First-principles data

| crystal | system | theory | remark | D_0 [eV] |
|---|---|---|---|---|
| gas-phase dissociation Ta(iPr)Cl4 → Ta(iPr)Cl3 + Cl | - | PBE0-D3(BJ)//ωB97X-D3(BJ) | not checked against measurements | 3.84 |
| Re(OH)4(g) dissociating to Re(OH)3(g) and OH(g) | - | CCSD(T)//ωB97X-D3(BJ) | not checked against measurements | 3.45 |
| gas-phase dissociation MeCp → C6H6 (SMILES CC1=CC=C[C]1) + H | parent molecule: methylcyclopentadienyl radical | B2GP-PLYP-D3(BJ)//ωB97X-D3(BJ) | not checked against measurements | 4.81 |
| gas-phase dissociation ZnEt(NEtMe) → Zn(NEtMe) + C2H5 | - | B2GP-PLYP-D3(BJ)//ωB97X-D3(BJ) | not checked against measurements | 2.94 |
| the gas-phase dissociation P2H4 → PH2 + PH2 | parent molecule: diphosphane | r²SCAN-D4//ωB97X-D3(BJ) | not checked against measurements | 2.27 |
| the gas-phase dissociation CFBrI2 → CBrI2 + F | - | PBE0-D3(BJ)//ωB97X-D3(BJ) | not checked against measurements | 4.15 |
| gas-phase dissociation Nb(NtBu)(OH) → Nb(OH) + NtBu | - | PBE0-D3(BJ)//ωB97X-D3(BJ) | not checked against measurements; a ground state's spin is unsure | 5.14 |
| gas-phase dissociation SiMe(NHMe) → Si(NHMe) + CH3 | - | PBE0-D3(BJ)//ωB97X-D3(BJ) | not checked against measurements | 3.02 |